{"formula": "zinc-blende CdS", "sg": "F-43m, cubic", "case": "Ga_Cd", "xc": "r2SCAN", "nearest-neighbour Ga–S distance, charge state +1 [Å]": 2.32, "gallium displacement from the lattice site in the +1 charge state [Å]": 0.01}